Calculated properties

When MgCd2Se3 (I-4m2) is calculated with rSCAN, the theoretical minimum direct band gap is 1.527 eV.